DFT results

1. non-crystalline In-Zn oxide of metal composition In:Zn = 1:5, O atom (bonded to 1 In and 3 Zn; 3.71 Å from the defect) at an O vacancy holding one H (charge -1; as H on metal; the missing O was bonded to 1 In and 3 Zn; nearest metals Zn at 1.7 Å, Zn at 1.9 Å, In at 2.1 Å, Zn at 2.6 Å and Zn at 2.9 Å): r2SCAN (remark: not checked against measurements; a learned potential made the glass; it may ionize in a larger cell; metals trap two of the electrons, and in HSE06 such forms are almost never as stable as charge +1; without the cell's charged background, about 0.2 eV higher per unit of positive charge; with the core hole its sign may differ) initial-state chemical shift of the O 1s binding energy from its mean in the defect-free film -0.70 eV, O 1s binding energy shift in the initial-state approximation, relative to the same atom without the defect -0.06 eV
2. non-crystalline In-Zn oxide of metal composition In:Zn = 5:1, O atom (bonded to 4 In; 2.88 Å from the defect) at an O vacancy holding two H (charge +2; as one H on metal and a hydroxyl; the missing O was bonded to 3 In; nearest metals In at 1.9 Å, In at 2.2 Å, In at 2.7 Å, In at 3.1 Å and In at 3.3 Å): r2SCAN (remark: not checked against measurements; a learned potential made the glass; without the cell's charged background, about 0.2 eV higher per unit of positive charge; with the core hole its sign may differ) initial-state chemical shift of the O 1s binding energy from its mean in the defect-free film 0.15 eV, O 1s binding energy shift in the initial-state approximation, relative to the same atom without the defect 0.13 eV
3. In-Ga-Zn oxide (amorphous, 10:1:1 metal atomic ratio), O atom (bonded to 3 In and 1 Zn; 3.01 Å from the defect) at an O vacancy holding one H (charge -1; as H on metal; the missing O was bonded to 2 In and 1 Ga; nearest metals In at 1.6 Å, In at 2.1 Å, Ga at 2.4 Å, Zn at 3.6 Å and In at 3.9 Å): r2SCAN (remark: not checked against measurements; a learned potential made the glass; it may ionize in a larger cell; metals trap two of the electrons, and in HSE06 such forms are almost never as stable as charge +1; without the cell's charged background, about 0.2 eV higher per unit of positive charge; with the core hole its sign may differ) initial-state chemical shift of the O 1s binding energy from its mean in the defect-free film 0.26 eV, O 1s binding energy shift in the initial-state approximation, relative to the same atom without the defect -0.01 eV
4. non-crystalline In-Ga oxide of metal composition In:Ga = 1:2, O atom (bonded to 2 In and 2 Ga; 2.90 Å from the defect) at an O vacancy (charge 0; the missing O was bonded to 3 Ga; nearest metals Ga at 1.5 Å, Ga at 1.5 Å, Ga at 2.4 Å, Ga at 3.0 Å and Ga at 3.0 Å): r2SCAN (remark: not checked against measurements; a learned potential made the glass; with the core hole its sign may differ) initial-state chemical shift of the O 1s binding energy from its mean in the defect-free film 0.51 eV, O 1s binding energy shift in the initial-state approximation, relative to the same atom without the defect 0.47 eV
5. In-Ga-Zn oxide (amorphous, 5:1:6 metal atomic ratio), O atom (bonded to 1 In and 3 Zn; 3.81 Å from the defect) at an O vacancy (charge +2; the missing O was bonded to 1 In, 1 Ga and 2 Zn; nearest metals Zn at 1.9 Å, Zn at 2.2 Å, Ga at 2.4 Å, In at 2.6 Å and Zn at 3.1 Å): r2SCAN (remark: not checked against measurements; a learned potential made the glass; without the cell's charged background, about 0.2 eV higher per unit of positive charge; with the core hole its sign may differ) initial-state chemical shift of the O 1s binding energy from its mean in the defect-free film 0.27 eV, O 1s binding energy shift in the initial-state approximation, relative to the same atom without the defect -0.20 eV
6. In-Ga-Zn oxide (amorphous, 5:1:3 metal atomic ratio), O atom (neighbours Zn at 1.95 Å (which has 3 O), In at 2.10 Å (5 O), In at 2.28 Å (6 O), In at 2.32 Å (5 O); 2.02 Å from the defect) at an O vacancy holding one H (charge +1; as H on metal; the missing O was bonded to 2 In and 2 Zn; nearest metals Zn at 1.9 Å, Zn at 2.0 Å, In at 2.2 Å, In at 2.4 Å and Ga at 3.3 Å): r2SCAN (remark: not checked against measurements; a learned potential made the glass; without the cell's charged background, about 0.2 eV higher per unit of positive charge; with the core hole its sign may differ) initial-state chemical shift of the O 1s binding energy from its mean in the defect-free film 0.15 eV, O 1s binding energy shift in the initial-state approximation, relative to the same atom without the defect 0.62 eV
7. non-crystalline In-Ga oxide of metal composition In:Ga = 3:1, O atom (bonded to 2 In and 1 Ga; 1.64 Å from the defect) at interstitial H (charge -1; as a hydroxyl; nearest metals Ga at 2.3 Å, Ga at 2.4 Å, In at 2.8 Å, In at 3.0 Å and In at 3.1 Å): r2SCAN (remark: not checked against measurements; a learned potential made the glass; it may ionize in a larger cell; metals trap two of the electrons, and in HSE06 such forms are almost never as stable as charge +1; without the cell's charged background, about 0.2 eV higher per unit of positive charge; with the core hole its sign may differ) initial-state chemical shift of the O 1s binding energy from its mean in the defect-free film 0.17 eV, O 1s binding energy shift in the initial-state approximation, relative to the same atom without the defect 0.13 eV
8. non-crystalline In-Zn oxide of metal composition In:Zn = 2:1, O atom (neighbours In at 2.09 Å (which has 5 O), In at 2.17 Å (5 O), In at 2.19 Å (6 O), In at 2.35 Å (6 O)), non-defective cell, melt-quench realization 7: r2SCAN (remark: not checked against measurements; a learned potential made the glass) initial-state chemical shift of the O 1s binding energy from its mean in the defect-free film 0.48 eV
9. In-Ga-Zn oxide (amorphous, 1:4:1 metal atomic ratio), O atom (bonded to 3 Ga; 3.17 Å from the defect) at an O vacancy holding one H (charge +1; as H on metal; the missing O was bonded to 2 Ga; nearest metals Ga at 1.8 Å, Ga at 2.4 Å, Zn at 2.7 Å, Ga at 2.9 Å and Zn at 3.0 Å): r2SCAN (remark: not checked against measurements; a learned potential made the glass; without the cell's charged background, about 0.2 eV higher per unit of positive charge; with the core hole its sign may differ) initial-state chemical shift of the O 1s binding energy from its mean in the defect-free film 0.26 eV, O 1s binding energy shift in the initial-state approximation, relative to the same atom without the defect -0.08 eV
10. In-Ga-Zn oxide (amorphous, 4:1:1 metal atomic ratio), O atom (bonded to 3 In and 1 Zn; 2.82 Å from the defect) at an O vacancy with one H 4.2 Å away (charge -1; as H on metal; the missing O was bonded to 1 In and 2 Ga; the metals nearest to the vacant site are Zn at 1.7 Å, In at 1.8 Å, In at 2.3 Å, In at 2.4 Å and Ga at 3.5 Å): r2SCAN (remark: not checked against measurements; a learned potential made the glass; metals trap two of the electrons, and in HSE06 such forms are almost never as stable as charge +1; without the cell's charged background, about 0.2 eV higher per unit of positive charge; with the core hole its sign may differ) initial-state chemical shift of the O 1s binding energy from its mean in the defect-free film 0.20 eV, O 1s binding energy shift in the initial-state approximation, relative to the same atom without the defect 0.17 eV
11. In-Ga-Zn oxide (amorphous, 1:1:2 metal atomic ratio), O atom (bonded to 1 Ga and 2 Zn; 3.18 Å from the defect) at an O vacancy (charge 0; the missing O was bonded to 2 Ga and 1 Zn; nearest metals Zn at 1.5 Å, Ga at 1.8 Å, Ga at 2.1 Å, Zn at 3.1 Å and Zn at 3.3 Å): r2SCAN (remark: not checked against measurements; a learned potential made the glass; includes a lasting rearrangement of the glass; with the core hole its sign may differ) initial-state chemical shift of the O 1s binding energy from its mean in the defect-free film -0.39 eV, O 1s binding energy shift in the initial-state approximation, relative to the same atom without the defect -0.11 eV
12. amorphous In-Ga oxide (In:Ga = 1:5), O atom (bonded to 1 In and 2 Ga; 3.13 Å from the defect) at interstitial H (charge +1; as a hydroxyl; nearest metals Ga at 2.4 Å, Ga at 2.5 Å, Ga at 2.6 Å, Ga at 2.8 Å and Ga at 3.1 Å): r2SCAN (remark: not checked against measurements; a learned potential made the glass; includes a lasting rearrangement of the glass; without the cell's charged background, about 0.2 eV higher per unit of positive charge; with the core hole its sign may differ) initial-state chemical shift of the O 1s binding energy from its mean in the defect-free film 0.47 eV, O 1s binding energy shift in the initial-state approximation, relative to the same atom without the defect -0.03 eV